{"compound": "Ga1 N1", "system": "tungsten at an interstitial site (W(i))", "method": "DFT-r2SCAN", "remark": "this charge state isn't settled", "nearest-neighbour distance d_NN of W (neighbour: N), charge +3 [Å]": 2.06}